Simulation summary

* (10-11) rhombohedral intermetallic Pt2Ag3 surface [R-3m, rhombohedral], 9.6 Å film: GGA-PBEsol surface formation energy 1.60 J m-2